First-principles data

Formula	System	Functional	Remark	In 1s binding energy shift in the initial-state approximation, relative to the In mean in the pristine film [eV]	Initial-state contribution to the In 1s binding energy shift, referenced to the same atom with no defect present [eV]
amorphous indium zinc oxide with an atomic In:Zn ratio of 2:1	In atom (bonded to 5 O; 3.46 Å from the defect) at interstitial H (charge +1; as a hydroxyl; nearest metals Zn at 2.7 Å, In at 2.7 Å, In at 2.9 Å, Zn at 3.0 Å and In at 3.2 Å)	r2SCAN meta-GGA	not checked against measurements; a learned potential made the glass; without the cell's charged background, about 0.2 eV higher per unit of positive charge; with the core hole its sign may differ	0.12	-0.04
low-density a-InGaZnO₄ (ρ = 5.53 g/cm³)	In atom (bonded to 5 O; to 6 O without the defect; 2.39 Å from the defect) at an O vacancy (charge +2; the missing O was bonded to 3 In; nearest metals In at 2.3 Å, In at 2.4 Å, In at 3.0 Å, Ga at 3.5 Å and In at 3.6 Å)	r2SCAN meta-GGA	not checked against measurements; a learned potential made the glass; includes a lasting rearrangement of the glass; without the cell's charged background, about 0.2 eV higher per unit of positive charge; with the core hole its sign may differ	0.35	0.72
amorphous In-Ga-Zn oxide (In:Ga:Zn = 3:1:2)	In atom (bonded to 5 O; 3.91 Å from the defect) at an O vacancy holding one H (charge +1; as H on metal; the missing O was bonded to 2 In and 1 Ga; nearest metals In at 2.0 Å, In at 2.4 Å, Ga at 2.4 Å, Ga at 3.2 Å and Zn at 3.5 Å)	r2SCAN meta-GGA	not checked against measurements; a learned potential made the glass; without the cell's charged background, about 0.2 eV higher per unit of positive charge; with the core hole its sign may differ	0.41	-0.05
amorphous InGaZnO_x (In/Ga/Zn molar ratio 2/1/1)	In atom (bonded to 5 O; 2.59 Å from the defect) at interstitial H (charge +1; as a hydroxyl; nearest metals Zn at 2.6 Å, In at 2.6 Å, In at 2.6 Å, Zn at 3.0 Å and Ga at 3.0 Å)	r2SCAN meta-GGA	not checked against measurements; a learned potential made the glass; without the cell's charged background, about 0.2 eV higher per unit of positive charge; with the core hole its sign may differ	0.58	0.24
amorphous indium gallium oxide with an atomic In:Ga ratio of 1:1	In atom (bonded to 5 O; 2.92 Å from the defect) at interstitial H (charge -1; as H on metal; nearest metals In at 1.9 Å, In at 2.0 Å, Ga at 2.6 Å, In at 2.9 Å and Ga at 3.4 Å)	r2SCAN meta-GGA	not checked against measurements; a learned potential made the glass; usually not the lowest form at this charge; includes a lasting rearrangement of the glass; without the cell's charged background, about 0.2 eV higher per unit of positive charge; with the core hole its sign may differ	0.09	-0.09
amorphous InGaZnO_x (In/Ga/Zn molar ratio 2/2/1)	In atom (bonded to 6 O and 1 H; to 6 O without the defect; 2.02 Å from the defect) at interstitial H (charge -1; as H on metal; nearest metals In at 1.8 Å, In at 2.0 Å, Ga at 2.8 Å, In at 3.1 Å and Zn at 3.2 Å)	r2SCAN meta-GGA	not checked against measurements; a learned potential made the glass; usually not the lowest form at this charge; without the cell's charged background, about 0.2 eV higher per unit of positive charge; with the core hole its sign may differ	0.38	0.06
amorphous InGaZnO_x (In/Ga/Zn molar ratio 1/4/1)	In atom (bonded to 6 O; 3.96 Å from the defect) at an O vacancy holding one H (charge +1; as H on metal; the missing O was bonded to 1 In and 2 Ga; nearest metals Ga at 1.7 Å, Ga at 1.9 Å, In at 2.2 Å, Ga at 3.4 Å and In at 3.4 Å)	r2SCAN meta-GGA	not checked against measurements; a learned potential made the glass; without the cell's charged background, about 0.2 eV higher per unit of positive charge; with the core hole its sign may differ	-0.35	0.08
amorphous InGaZnO_x (In/Ga/Zn molar ratio 5/1/6)	In atom (bonded to 5 O; 3.39 Å from the defect) at interstitial H (charge +1; as a hydroxyl; nearest metals Zn at 2.4 Å, Zn at 2.5 Å, In at 2.5 Å, Zn at 2.5 Å and Ga at 2.6 Å)	r2SCAN meta-GGA	not checked against measurements; a learned potential made the glass; without the cell's charged background, about 0.2 eV higher per unit of positive charge; with the core hole its sign may differ	0.28	0.13
amorphous In-Zn oxide (In:Zn = 1:3)	In atom (bonded to 6 O; 2.92 Å from the defect) at interstitial H (charge -1; as H on metal; nearest metals Zn at 1.6 Å, Zn at 1.9 Å, In at 2.9 Å, Zn at 3.0 Å and Zn at 3.0 Å)	r2SCAN meta-GGA	not checked against measurements; a learned potential made the glass; usually not the lowest form at this charge; without the cell's charged background, about 0.2 eV higher per unit of positive charge; with the core hole its sign may differ	0.10	-0.18
amorphous In-Ga-Zn oxide (In:Ga:Zn = 4:2:3)	In atom (bonded to 6 O; 3.14 Å from the defect) at an O vacancy (charge 0; the missing O was bonded to 4 In; nearest metals In at 2.2 Å, In at 2.2 Å, In at 2.4 Å, In at 2.4 Å and In at 3.1 Å)	r2SCAN meta-GGA	not checked against measurements; a learned potential made the glass; with the core hole its sign may differ	-0.13	-0.07
amorphous InGaZnO_x (In/Ga/Zn molar ratio 1/3/2)	In atom (bonded to 6 O; 3.87 Å from the defect) at an O vacancy holding two H (charge +2; as one H on metal and a hydroxyl; the missing O was bonded to 1 Ga and 3 Zn; nearest metals Ga at 1.7 Å, Zn at 2.1 Å, Zn at 2.2 Å, Zn at 2.7 Å and Ga at 3.0 Å)	r2SCAN meta-GGA	not checked against measurements; a learned potential made the glass; includes a lasting rearrangement of the glass; without the cell's charged background, about 0.2 eV higher per unit of positive charge; with the core hole its sign may differ	-0.11	0.20
amorphous InGaZnO_x (In/Ga/Zn molar ratio 1/2/1)	In atom (with a share of the trapped electrons; neighbours O at 2.10, 2.16 and 2.35 Å; nearest metal Zn at 2.76 Å; 2.58 Å from the defect) at interstitial H (charge -1; as a hydroxyl; nearest metals Ga at 2.4 Å, Zn at 2.5 Å, Zn at 2.5 Å, In at 2.6 Å and Ga at 2.8 Å)	r2SCAN meta-GGA	not checked against measurements; a learned potential made the glass; metals trap two of the electrons, and in HSE06 such forms are almost never as stable as charge +1; without the cell's charged background, about 0.2 eV higher per unit of positive charge; with the core hole its sign may differ	0.22	0.18
amorphous InGaZnO_x (In/Ga/Zn molar ratio 4/1/1)	In atom (bonded to 5 O; 3.01 Å from the defect) at interstitial H (charge +1; as a hydroxyl; nearest metals Zn at 2.5 Å, In at 2.6 Å, Ga at 2.6 Å, In at 2.7 Å and In at 3.0 Å)	r2SCAN meta-GGA	not checked against measurements; a learned potential made the glass; without the cell's charged background, about 0.2 eV higher per unit of positive charge; with the core hole its sign may differ	-0.02	0.03
amorphous indium gallium oxide with an atomic In:Ga ratio of 1:2	In atom (bonded to 5 O; 2.71 Å from the defect) at an O vacancy (charge +2; the missing O was bonded to 1 In and 2 Ga; nearest metals Ga at 1.8 Å, Ga at 2.2 Å, In at 2.7 Å, Ga at 3.5 Å and Ga at 3.5 Å)	r2SCAN meta-GGA	not checked against measurements; a learned potential made the glass; includes a lasting rearrangement of the glass; without the cell's charged background, about 0.2 eV higher per unit of positive charge; with the core hole its sign may differ	-0.08	0.03
amorphous InGaZnO_x (In/Ga/Zn molar ratio 1/1/2)	In atom (bonded to 6 O; 3.71 Å from the defect) at interstitial H (charge -1; as H on metal; nearest metals Zn at 1.7 Å, Zn at 1.9 Å, In at 2.2 Å, Zn at 2.7 Å and Ga at 3.5 Å)	r2SCAN meta-GGA	not checked against measurements; a learned potential made the glass; usually not the lowest form at this charge; without the cell's charged background, about 0.2 eV higher per unit of positive charge; with the core hole its sign may differ	-0.45	-0.20
amorphous InGaZnO_x (In/Ga/Zn molar ratio 5/1/3)	In atom (bonded to 5 O and 1 H; to 5 O without the defect; 2.17 Å from the defect) at an O vacancy holding one H (charge +1; as H on metal; the missing O was bonded to 3 In and 1 Zn; nearest metals In at 1.9 Å, In at 2.5 Å, In at 2.5 Å, Zn at 2.6 Å and In at 3.3 Å)	r2SCAN meta-GGA	not checked against measurements; a learned potential made the glass; includes a lasting rearrangement of the glass; without the cell's charged background, about 0.2 eV higher per unit of positive charge; with the core hole its sign may differ	0.22	0.11
amorphous InGaZnO_x (In/Ga/Zn molar ratio 10/1/1)	In atom (bonded to 6 O; 2.24 Å from the defect) at an O vacancy (charge +2; the missing O was bonded to 3 In and 1 Zn; nearest metals Zn at 2.1 Å, In at 2.2 Å, In at 2.3 Å, In at 2.3 Å and Ga at 3.4 Å)	r2SCAN meta-GGA	not checked against measurements; a learned potential made the glass; without the cell's charged background, about 0.2 eV higher per unit of positive charge; with the core hole its sign may differ	-0.08	0.25
amorphous In-Ga-Zn oxide (In:Ga:Zn = 2:1:2)	In atom (neighbours O at 2.14, 2.16, 2.16, 2.23 and 2.27 Å; H at 1.92 Å; nearest metal Zn at 3.08 Å; 1.92 Å from the defect) at an O vacancy holding one H (charge -1; as H on metal; the missing O was bonded to 2 In and 2 Zn; nearest metals Zn at 2.0 Å, In at 2.1 Å, In at 2.3 Å, Zn at 2.4 Å and Ga at 2.7 Å)	r2SCAN meta-GGA	not checked against measurements; a learned potential made the glass; it may ionize in a larger cell; metals trap two of the electrons, and in HSE06 such forms are almost never as stable as charge +1; without the cell's charged background, about 0.2 eV higher per unit of positive charge; with the core hole its sign may differ	0.35	0.34
amorphous InGaZnO_x (In/Ga/Zn molar ratio 3/1/1)	In atom (with a share of the trapped electrons; neighbours O at 2.06, 2.07, 2.18 and 2.18 Å; nearest metal In at 2.72 Å; 2.48 Å from the defect) at interstitial H (charge -1; as a hydroxyl; nearest metals Ga at 2.3 Å, In at 2.5 Å, In at 2.5 Å, In at 2.8 Å and Ga at 2.9 Å)	r2SCAN meta-GGA	not checked against measurements; a learned potential made the glass; it may ionize in a larger cell; metals trap two of the electrons, and in HSE06 such forms are almost never as stable as charge +1; includes a lasting rearrangement of the glass; without the cell's charged background, about 0.2 eV higher per unit of positive charge; with the core hole its sign may differ	-0.07	-0.17
amorphous indium gallium oxide with an atomic In:Ga ratio of 3:1	In atom (bonded to 5 O; 3.75 Å from the defect) at an O vacancy holding one H (charge -1; as H on metal; the missing O was bonded to 3 In and 1 Ga; nearest metals In at 2.0 Å, Ga at 2.1 Å, In at 2.5 Å, In at 3.3 Å and In at 3.6 Å)	r2SCAN meta-GGA	not checked against measurements; a learned potential made the glass; it may ionize in a larger cell; metals trap two of the electrons, and in HSE06 such forms are almost never as stable as charge +1; includes a lasting rearrangement of the glass; without the cell's charged background, about 0.2 eV higher per unit of positive charge; with the core hole its sign may differ	-0.41	-0.33
amorphous-phase In₂O₃	In atom (bonded to 6 O; 2.97 Å from the defect) at interstitial H (charge -1; as a hydroxyl; nearest metals In at 2.6 Å, In at 2.7 Å, In at 3.0 Å, In at 3.2 Å and In at 3.2 Å)	r2SCAN meta-GGA	not checked against measurements; a learned potential made the glass; it may ionize in a larger cell; metals trap two of the electrons, and in HSE06 such forms are almost never as stable as charge +1; includes a lasting rearrangement of the glass; without the cell's charged background, about 0.2 eV higher per unit of positive charge; with the core hole its sign may differ	0.35	0.43
amorphous InGaZnO_x (In/Ga/Zn molar ratio 3/2/1)	In atom (bonded to 6 O; 3.79 Å from the defect) at an O vacancy (charge +2; the missing O was bonded to 3 In and 1 Ga; nearest metals In at 2.1 Å, In at 2.5 Å, In at 2.5 Å, Ga at 2.8 Å and Ga at 3.7 Å)	r2SCAN meta-GGA	not checked against measurements; a learned potential made the glass; without the cell's charged background, about 0.2 eV higher per unit of positive charge; with the core hole its sign may differ	0.05	0.04
amorphous InGaZnO_x (In/Ga/Zn molar ratio 2/1/3)	In atom (bonded to 5 O; to 6 O without the defect; 3.67 Å from the defect) at an O vacancy (charge +2; the missing O was bonded to 1 In and 2 Zn; nearest metals Zn at 2.2 Å, Zn at 2.3 Å, In at 2.4 Å, Zn at 3.1 Å and In at 3.1 Å)	r2SCAN meta-GGA	not checked against measurements; a learned potential made the glass; without the cell's charged background, about 0.2 eV higher per unit of positive charge; with the core hole its sign may differ	0.33	0.51
amorphous In-Zn oxide (In:Zn = 1:1)	In atom (bonded to 6 O; 3.81 Å from the defect) at interstitial H (charge -1; as a hydroxyl; nearest metals In at 2.6 Å, In at 2.6 Å, Zn at 2.7 Å, In at 2.7 Å and In at 2.9 Å)	r2SCAN meta-GGA	not checked against measurements; a learned potential made the glass; it may ionize in a larger cell; metals trap two of the electrons, and in HSE06 such forms are almost never as stable as charge +1; without the cell's charged background, about 0.2 eV higher per unit of positive charge; with the core hole its sign may differ	0.04	-0.06